{"compound": "GaSe", "system": "freestanding sheet", "method": "PET-OMat-S (machine-learned potential)", "average in-plane Young's modulus of the sheet [N/m]": 63.46}
{"compound": "MoSe2", "system": "freestanding sheet", "method": "PBE", "average in-plane Young's modulus of the sheet [N/m]": 103.6}
{"compound": "ScSbTe3", "system": "sheet", "method": "PBEsol", "average in-plane Young's modulus of the sheet [N/m]": 57.54}
{"compound": "Mg2IBr3", "system": "freestanding sheet", "method": "PET-OMat-S (machine-learned potential)", "average in-plane Young's modulus of the sheet [N/m]": 14.56}
{"compound": "MoS2", "system": "freestanding sheet", "method": "MACE-MPA-0 (machine-learned potential)", "average in-plane Young's modulus of the sheet [N/m]": 75.61}
{"compound": "AlN", "system": "freestanding sheet", "method": "PBEsol", "average in-plane Young's modulus of the sheet [N/m]": 112.0}
{"compound": "PtO2", "system": "freestanding sheet", "method": "SevenNet-l3i5 (machine-learned potential)", "average in-plane Young's modulus of the sheet [N/m]": 127.2}
{"compound": "TlGaSSe", "system": "freestanding sheet", "method": "PBEsol", "average in-plane Young's modulus of the sheet [N/m]": 50.99}
{"compound": "BiTeI", "system": "freestanding sheet", "method": "PET-OMat-S (machine-learned potential)", "average in-plane Young's modulus of the sheet [N/m]": 24.00}
{"compound": "Bi2SeTe2", "system": "freestanding sheet", "method": "BLYP", "average in-plane Young's modulus of the sheet [N/m]": 55.09}
{"compound": "Sb2Se3", "system": "freestanding sheet", "method": "PBEsol", "average in-plane Young's modulus of the sheet [N/m]": 68.14}
{"compound": "ReSeTe", "system": "sheet", "method": "SevenNet-l3i5 (machine-learned potential)", "average in-plane Young's modulus of the sheet [N/m]": 13.21}
{"compound": "Bi", "system": "sheet", "method": "vdW-DF-cx", "average in-plane Young's modulus of the sheet [N/m]": 23.32}
{"compound": "ZrS2", "system": "freestanding sheet", "method": "GFN1-xTB (tight binding)", "average in-plane Young's modulus of the sheet [N/m]": 46.36}
{"compound": "SnCl2", "system": "freestanding sheet", "method": "SCAN", "average in-plane Young's modulus of the sheet [N/m]": 11.11}
{"compound": "MoTe2", "system": "freestanding sheet", "method": "PBE", "average in-plane Young's modulus of the sheet [N/m]": 78.32}
{"compound": "WTe2", "system": "freestanding sheet", "method": "PBE", "average in-plane Young's modulus of the sheet [N/m]": 87.13}
{"compound": "SnSe2", "system": "freestanding sheet", "method": "PBE", "average in-plane Young's modulus of the sheet [N/m]": 56.11}
{"compound": "BSb", "system": "freestanding sheet", "method": "r²SCAN+D3(BJ)", "average in-plane Young's modulus of the sheet [N/m]": 93.16}
{"compound": "MoSSe", "system": "freestanding sheet", "method": "PBE", "average in-plane Young's modulus of the sheet [N/m]": 112.7}
{"compound": "TiSe2", "system": "sheet", "method": "GFN1-xTB (tight binding)", "average in-plane Young's modulus of the sheet [N/m]": 35.72}
{"compound": "Sn2NBr", "system": "sheet", "method": "r2SCAN", "average in-plane Young's modulus of the sheet [N/m]": 58.31}
{"compound": "WSe2", "system": "freestanding sheet", "method": "revPBE", "average in-plane Young's modulus of the sheet [N/m]": 111.9}
{"compound": "W2Se3S", "system": "freestanding sheet", "method": "r2SCAN", "average in-plane Young's modulus of the sheet [N/m]": 129.7}
{"compound": "GeYSbTe4", "system": "freestanding sheet", "method": "PBE", "average in-plane Young's modulus of the sheet [N/m]": 58.07}
{"compound": "InSe", "system": "sheet", "method": "PBEsol", "average in-plane Young's modulus of the sheet [N/m]": 51.04}
{"compound": "VS2", "system": "sheet", "method": "r2SCAN", "remark": "doubtful", "average in-plane Young's modulus of the sheet [N/m]": 81.59, "largest local magnetic moment (spin contribution) [Bohr magnetons]": 1.187}
{"compound": "MoW2Te6", "system": "freestanding sheet", "method": "PET-OMAD-S (machine-learned potential)", "average in-plane Young's modulus of the sheet [N/m]": 87.93}
{"compound": "SnBrI", "system": "freestanding sheet", "method": "SevenNet-l3i5 (machine-learned potential)", "average in-plane Young's modulus of the sheet [N/m]": 13.22}
{"compound": "In2SeS", "system": "freestanding sheet", "method": "PBEsol", "average in-plane Young's modulus of the sheet [N/m]": 54.03}
{"compound": "PbSe", "system": "freestanding sheet", "method": "LDA", "average in-plane Young's modulus of the sheet [N/m]": 25.78}